First-principles data

## TlScOF2 (P4/mmm, no. 123)
PBEsol results
formation energy: -2.85 eV/atom

## AuSb8 (P-3m1, no. 164)
r2SCAN results
formation energy: 0.00 eV/atom